Relaxed structures from a DFT study of the etch step *TiCl + HF(g) → *TiCl-F + H (on 1 O) (HF splitting its H-F bond) on chlorinated rutile TiO2(110), with 2.6 terminal Cl and 2.6 bridging Cl per nm²

They can include metastable forms and reference structures, such as a clean host or a free molecule. Learned potentials proposed many of the starting structures, and made any amorphous part.

A slab (Cl6FH13O75Ti36), relaxed in r2SCAN+rVV10 with the first 54 atoms held:
131
Lattice="10.9719 0 0 3.3121 10.4601 0 0 0 25" pbc="T T F"
H 0.694 0.504 6
H 3.074 2.247 6
H 5.455 3.991 6
H 7.835 5.734 6
H 10.216 7.477 6
H 12.597 9.221 6
H 6.2 1.511 6.433
O 2.484 1.582 6.391
O 4.865 3.325 6.391
H 8.581 3.255 6.433
H 10.962 4.998 6.433
O 7.245 5.068 6.391
H 2.371 6.741 6.433
O 9.626 6.812 6.391
H 4.751 8.485 6.433
O 12.007 8.555 6.391
H 7.132 10.228 6.433
O 3.415 10.299 6.391
O 6.676 0.872 7.001
O 9.057 2.615 7.001
O 11.438 4.358 7.001
O 2.846 6.102 7.001
O 5.227 7.845 7.001
O 7.608 9.588 7.001
Ti 0 0 8.27
Ti 5.486 0 8.27
O 9.032 0.152 8.27
O 4.321 1.591 8.27
Ti 2.381 1.743 8.27
Ti 7.867 1.743 8.27
O 11.413 1.895 8.27
O 6.701 3.335 8.27
Ti 4.761 3.487 8.27
Ti 10.247 3.487 8.27
O 2.821 3.639 8.27
O 9.082 5.078 8.27
Ti 1.656 5.23 8.27
Ti 7.142 5.23 8.27
O 5.202 5.382 8.27
O 11.463 6.821 8.27
Ti 4.037 6.973 8.27
Ti 9.523 6.973 8.27
O 7.583 7.125 8.27
O 2.871 8.565 8.27
Ti 6.417 8.717 8.27
Ti 11.903 8.717 8.27
O 9.963 8.869 8.27
O 5.252 10.308 8.27
O 6.676 0.872 9.538
O 9.057 2.615 9.538
O 11.438 4.358 9.538
O 2.846 6.102 9.538
O 5.227 7.845 9.538
O 7.608 9.588 9.538
O 2.419 1.746 10.298
O 4.764 3.457 10.295
O 7.164 5.217 10.275
O 9.555 6.977 10.293
O 11.902 8.699 10.286
O 3.337 10.457 10.269
Ti 8.357 6.109 11.442
Ti 13.105 9.57 11.387
O 8.629 0.711 11.528
Ti 1.293 0.916 11.482
O 10.998 2.451 11.532
O 7.137 2.753 11.543
O 2.418 4.203 11.54
Ti 5.899 4.301 11.462
O 9.504 4.492 11.54
O 4.803 5.946 11.523
O 11.892 6.248 11.541
O 7.184 7.686 11.527
O 3.299 7.992 11.531
O 9.566 9.436 11.549
Ti 7.62 9.583 11.532
O 5.687 9.731 11.537
Ti 6.696 0.857 11.57
O 4.765 1.009 11.571
Ti 9.077 2.62 11.552
Ti 11.467 4.344 11.594
Ti 2.868 6.094 11.558
Ti 10.709 7.8 11.623
Ti 3.594 2.614 11.728
Ti 5.239 7.836 11.654
O 2.38 1.719 12.84
O 4.8 3.5 12.836
O 7.166 5.222 12.774
O 9.526 6.958 12.827
O 11.933 8.727 12.822
O 3.31 10.448 12.77
O 11.461 4.348 13.497
O 2.867 6.094 13.494
O 5.237 7.836 13.541
O 7.604 9.565 13.504
O 6.716 0.882 13.576
O 9.064 2.593 13.565
Ti 7.148 5.225 14.542
Ti 3.331 10.45 14.537
Ti 7.885 1.764 14.691
Ti 11.901 8.736 14.688
O 11.413 1.861 14.824
O 6.747 3.345 14.849
O 9.077 5.071 14.833
O 5.257 5.393 14.803
O 11.468 6.839 14.799
Ti 3.936 6.901 14.817
O 7.581 7.079 14.839
O 2.888 8.59 14.843
Ti 6.474 8.736 14.824
O 9.987 8.862 14.788
O 5.224 10.274 14.818
O 9.071 0.15 14.863
O 4.342 1.599 14.871
O 2.855 3.597 14.867
Ti 10.408 3.56 14.863
Ti 1.695 5.227 14.949
Ti 9.545 6.936 14.866
Ti 8.696 10.392 14.873
Ti 2.385 1.717 15.045
Ti 4.777 3.507 15.04
O 11.476 4.37 16.028
O 2.86 6.103 16.014
O 7.595 9.558 15.995
Cl 6.678 0.782 16.643
Cl 9.112 2.646 16.647
Cl 5.24 7.821 16.667
F 11.875 8.619 16.813
H 11.095 8.072 17.106
Cl 2.255 1.597 17.246
Cl 4.887 3.68 17.242
Cl 9.596 7.033 17.22

A slab (Cl6FH13O75Ti36), relaxed in r2SCAN+rVV10 with the first 54 atoms held:
131
Lattice="10.9719 0 0 3.3121 10.4601 0 0 0 25" pbc="T T F"
H 0.694 0.504 6
H 3.074 2.247 6
H 5.455 3.991 6
H 7.835 5.734 6
H 10.216 7.477 6
H 12.597 9.221 6
H 6.2 1.511 6.433
O 2.484 1.582 6.391
O 4.865 3.325 6.391
H 8.581 3.255 6.433
H 10.962 4.998 6.433
O 7.245 5.068 6.391
H 2.371 6.741 6.433
O 9.626 6.812 6.391
H 4.751 8.485 6.433
O 12.007 8.555 6.391
H 7.132 10.228 6.433
O 3.415 10.299 6.391
O 6.676 0.872 7.001
O 9.057 2.615 7.001
O 11.438 4.358 7.001
O 2.846 6.102 7.001
O 5.227 7.845 7.001
O 7.608 9.588 7.001
Ti 0 0 8.27
Ti 5.486 0 8.27
O 9.032 0.152 8.27
O 4.321 1.591 8.27
Ti 2.381 1.743 8.27
Ti 7.867 1.743 8.27
O 11.413 1.895 8.27
O 6.701 3.335 8.27
Ti 4.761 3.487 8.27
Ti 10.247 3.487 8.27
O 2.821 3.639 8.27
O 9.082 5.078 8.27
Ti 1.656 5.23 8.27
Ti 7.142 5.23 8.27
O 5.202 5.382 8.27
O 11.463 6.821 8.27
Ti 4.037 6.973 8.27
Ti 9.523 6.973 8.27
O 7.583 7.125 8.27
O 2.871 8.565 8.27
Ti 6.417 8.717 8.27
Ti 11.903 8.717 8.27
O 9.963 8.869 8.27
O 5.252 10.308 8.27
O 6.676 0.872 9.538
O 9.057 2.615 9.538
O 11.438 4.358 9.538
O 2.846 6.102 9.538
O 5.227 7.845 9.538
O 7.608 9.588 9.538
O 0.033 0.005 10.264
O 2.417 1.746 10.296
O 4.774 3.466 10.303
O 7.164 5.221 10.293
O 9.528 6.958 10.292
O 11.903 8.7 10.27
Ti 13.116 9.582 11.36
O 8.63 0.708 11.521
Ti 1.303 0.925 11.498
O 10.999 2.451 11.537
O 2.42 4.207 11.54
Ti 5.907 4.311 11.498
O 4.799 5.95 11.535
Ti 8.309 6.078 11.524
O 11.891 6.249 11.525
O 7.181 7.687 11.545
Ti 10.666 7.773 11.534
O 3.296 7.996 11.52
O 9.565 9.434 11.535
Ti 7.623 9.588 11.53
O 5.686 9.733 11.537
Ti 6.697 0.859 11.573
O 4.767 1.01 11.566
Ti 9.079 2.62 11.552
O 7.138 2.751 11.55
Ti 11.468 4.348 11.593
O 9.504 4.49 11.552
Ti 2.865 6.099 11.563
Ti 3.603 2.624 11.709
Ti 5.236 7.84 11.654
O 2.386 1.723 12.835
O 4.793 3.495 12.842
O 7.164 5.217 12.82
O 9.553 6.973 12.828
O 11.93 8.727 12.783
O 14.272 10.438 12.77
O 11.473 4.365 13.494
O 2.853 6.113 13.5
O 5.215 7.845 13.542
O 7.612 9.582 13.501
O 6.718 0.873 13.575
O 9.061 2.583 13.564
Ti 3.325 10.457 14.54
Ti 11.895 8.748 14.564
Ti 7.878 1.769 14.694
Ti 7.134 5.233 14.669
O 11.405 1.861 14.802
O 6.73 3.329 14.848
Ti 10.388 3.592 14.846
O 9.109 5.086 14.784
O 5.244 5.39 14.801
Ti 3.926 6.913 14.828
O 7.595 7.111 14.78
Ti 6.485 8.727 14.801
O 10.001 8.873 14.817
O 5.214 10.275 14.803
O 9.059 0.138 14.883
O 4.332 1.594 14.872
O 2.838 3.594 14.854
O 11.492 6.877 14.862
Ti 9.573 6.964 14.852
O 2.857 8.59 14.886
Ti 8.683 10.41 14.886
Ti 2.358 1.711 15.037
Ti 4.76 3.499 15.038
Ti 1.703 5.219 14.96
O 11.468 4.373 16.025
O 2.874 6.087 16.025
O 7.585 9.56 15.991
Cl 9.127 2.641 16.635
Cl 6.686 0.774 16.656
Cl 5.242 7.841 16.657
F 7.273 5.304 16.783
H 8.034 5.879 17.076
Cl 2.211 1.58 17.239
Cl 4.803 3.628 17.236
Cl 9.47 6.964 17.21

A slab (Cl6FH13O75Ti36), relaxed in r2SCAN+rVV10 with the first 54 atoms held:
131
Lattice="10.9719 0 0 3.3121 10.4601 0 0 0 25" pbc="T T F"
H 0.694 0.504 6
H 3.074 2.247 6
H 5.455 3.991 6
H 7.835 5.734 6
H 10.216 7.477 6
H 12.597 9.221 6
H 6.2 1.511 6.433
O 2.484 1.582 6.391
O 4.865 3.325 6.391
H 8.581 3.255 6.433
H 10.962 4.998 6.433
O 7.245 5.068 6.391
H 2.371 6.741 6.433
O 9.626 6.812 6.391
H 4.751 8.485 6.433
O 12.007 8.555 6.391
H 7.132 10.228 6.433
O 3.415 10.299 6.391
O 6.676 0.872 7.001
O 9.057 2.615 7.001
O 11.438 4.358 7.001
O 2.846 6.102 7.001
O 5.227 7.845 7.001
O 7.608 9.588 7.001
Ti 0 0 8.27
Ti 5.486 0 8.27
O 9.032 0.152 8.27
O 4.321 1.591 8.27
Ti 2.381 1.743 8.27
Ti 7.867 1.743 8.27
O 11.413 1.895 8.27
O 6.701 3.335 8.27
Ti 4.761 3.487 8.27
Ti 10.247 3.487 8.27
O 2.821 3.639 8.27
O 9.082 5.078 8.27
Ti 1.656 5.23 8.27
Ti 7.142 5.23 8.27
O 5.202 5.382 8.27
O 11.463 6.821 8.27
Ti 4.037 6.973 8.27
Ti 9.523 6.973 8.27
O 7.583 7.125 8.27
O 2.871 8.565 8.27
Ti 6.417 8.717 8.27
Ti 11.903 8.717 8.27
O 9.963 8.869 8.27
O 5.252 10.308 8.27
O 6.676 0.872 9.538
O 9.057 2.615 9.538
O 11.438 4.358 9.538
O 2.846 6.102 9.538
O 5.227 7.845 9.538
O 7.608 9.588 9.538
O 2.42 1.744 10.288
O 4.769 3.459 10.287
O 7.165 5.215 10.266
O 9.562 6.976 10.286
O 11.904 8.695 10.283
O 3.336 10.452 10.265
Ti 1.269 0.907 11.446
Ti 5.916 4.31 11.44
Ti 8.404 6.134 11.439
Ti 13.068 9.537 11.427
O 8.626 0.718 11.528
O 11.001 2.457 11.526
Ti 9.076 2.606 11.548
O 7.14 2.749 11.546
O 2.416 4.204 11.534
O 9.512 4.488 11.539
O 4.804 5.948 11.514
Ti 2.859 6.082 11.532
O 7.174 7.689 11.521
O 3.308 7.984 11.53
Ti 7.621 9.582 11.541
O 5.687 9.724 11.536
Ti 6.692 0.857 11.556
O 4.765 1.007 11.568
Ti 11.454 4.352 11.557
O 11.902 6.238 11.552
Ti 5.244 7.835 11.565
O 9.561 9.44 11.554
Ti 3.593 2.609 11.735
Ti 10.73 7.832 11.726
O 0.007 0.003 12.754
O 2.38 1.721 12.832
O 4.799 3.498 12.83
O 7.161 5.219 12.76
O 9.509 6.953 12.82
O 11.944 8.729 12.82
O 11.463 4.343 13.504
O 2.882 6.074 13.506
O 5.238 7.829 13.542
O 7.612 9.566 13.513
O 6.711 0.87 13.582
O 9.071 2.593 13.568
Ti 7.161 5.218 14.519
Ti 3.329 10.449 14.513
Ti 7.883 1.745 14.69
Ti 4.019 6.944 14.653
O 9.084 0.16 14.847
O 11.412 1.868 14.81
O 6.749 3.339 14.836
Ti 10.364 3.542 14.849
O 9.072 5.049 14.806
O 5.242 5.393 14.784
O 11.46 6.813 14.792
O 7.566 7.079 14.824
O 2.926 8.579 14.771
Ti 6.503 8.745 14.849
O 9.988 8.849 14.824
O 5.233 10.276 14.811
O 4.343 1.595 14.867
O 2.855 3.619 14.858
Ti 12.591 5.183 14.88
Ti 11.921 8.717 14.945
Ti 8.718 10.389 14.87
Ti 2.382 1.713 15.019
Ti 4.78 3.504 15.013
Ti 9.536 6.947 15.001
O 11.478 4.375 16.014
O 7.603 9.559 16.01
O 2.832 6.134 16.061
Cl 6.692 0.787 16.643
Cl 5.202 7.803 16.641
Cl 9.12 2.647 16.651
F 12.083 8.62 16.71
H 2.598 6.563 16.893
Cl 2.252 1.616 17.227
Cl 4.894 3.69 17.225
Cl 9.476 6.903 17.216

A slab (Cl6FH13O75Ti36), relaxed in r2SCAN+rVV10 with the first 54 atoms held:
131
Lattice="10.9719 0 0 3.3121 10.4601 0 0 0 25" pbc="T T F"
H 0.694 0.504 6
H 3.074 2.247 6
H 5.455 3.991 6
H 7.835 5.734 6
H 10.216 7.477 6
H 12.597 9.221 6
H 6.2 1.511 6.433
O 2.484 1.582 6.391
O 4.865 3.325 6.391
H 8.581 3.255 6.433
H 10.962 4.998 6.433
O 7.245 5.068 6.391
H 2.371 6.741 6.433
O 9.626 6.812 6.391
H 4.751 8.485 6.433
O 12.007 8.555 6.391
H 7.132 10.228 6.433
O 3.415 10.299 6.391
O 6.676 0.872 7.001
O 9.057 2.615 7.001
O 11.438 4.358 7.001
O 2.846 6.102 7.001
O 5.227 7.845 7.001
O 7.608 9.588 7.001
Ti 0 0 8.27
Ti 5.486 0 8.27
O 9.032 0.152 8.27
O 4.321 1.591 8.27
Ti 2.381 1.743 8.27
Ti 7.867 1.743 8.27
O 11.413 1.895 8.27
O 6.701 3.335 8.27
Ti 4.761 3.487 8.27
Ti 10.247 3.487 8.27
O 2.821 3.639 8.27
O 9.082 5.078 8.27
Ti 1.656 5.23 8.27
Ti 7.142 5.23 8.27
O 5.202 5.382 8.27
O 11.463 6.821 8.27
Ti 4.037 6.973 8.27
Ti 9.523 6.973 8.27
O 7.583 7.125 8.27
O 2.871 8.565 8.27
Ti 6.417 8.717 8.27
Ti 11.903 8.717 8.27
O 9.963 8.869 8.27
O 5.252 10.308 8.27
O 6.676 0.872 9.538
O 9.057 2.615 9.538
O 11.438 4.358 9.538
O 2.846 6.102 9.538
O 5.227 7.845 9.538
O 7.608 9.588 9.538
O 0.018 0 10.272
O 2.418 1.754 10.293
O 4.764 3.467 10.293
O 7.154 5.223 10.267
O 9.551 6.981 10.283
O 11.9 8.711 10.289
Ti 1.264 0.915 11.447
Ti 8.359 6.122 11.383
O 8.627 0.722 11.545
O 10.992 2.459 11.538
O 7.131 2.751 11.537
O 2.41 4.206 11.548
Ti 5.889 4.293 11.477
O 9.503 4.501 11.529
O 4.801 5.949 11.536
O 11.888 6.247 11.533
O 7.185 7.693 11.537
O 3.306 7.992 11.522
Ti 7.609 9.585 11.517
Ti 13.089 9.559 11.461
O 5.684 9.733 11.522
Ti 6.682 0.868 11.565
O 4.763 1.015 11.559
Ti 9.078 2.613 11.551
Ti 11.44 4.372 11.597
Ti 2.861 6.077 11.559
Ti 5.223 7.841 11.62
O 9.556 9.439 11.561
Ti 3.571 2.608 11.733
Ti 10.783 7.877 11.654
O 2.373 1.72 12.834
O 4.795 3.493 12.839
O 7.188 5.195 12.76
O 9.529 6.959 12.831
O 11.95 8.712 12.813
O 3.324 10.459 12.771
O 11.436 4.377 13.51
O 2.836 6.105 13.497
O 5.221 7.857 13.535
O 7.574 9.624 13.504
O 6.696 0.892 13.584
O 9.048 2.633 13.57
Ti 0.008 0.004 14.537
Ti 7.151 5.244 14.522
Ti 7.887 1.774 14.69
Ti 9.535 7 14.695
O 7.527 7.096 14.704
O 9.068 0.175 14.848
O 11.397 1.876 14.816
O 5.245 5.398 14.784
Ti 3.927 6.904 14.803
O 2.9 8.602 14.819
Ti 6.435 8.748 14.758
O 10.013 8.906 14.755
O 5.23 10.288 14.834
Ti 8.704 10.422 14.85
O 4.319 1.587 14.89
O 6.732 3.35 14.852
O 2.848 3.612 14.861
Ti 10.384 3.594 14.877
O 9.071 5.127 14.91
O 11.413 6.838 14.885
Ti 2.361 1.754 15.042
Ti 4.789 3.518 15.039
Ti 1.685 5.236 14.964
Ti 11.92 8.741 15.038
O 11.475 4.364 16.045
O 2.86 6.115 16.013
O 7.708 9.403 16.007
Cl 6.628 0.833 16.639
Cl 5.252 7.835 16.644
H 8.465 8.317 16.596
Cl 9.103 2.632 16.65
F 9.047 7.494 16.727
Cl 2.233 1.616 17.246
Cl 4.865 3.705 17.24
Cl 12.03 8.698 17.244
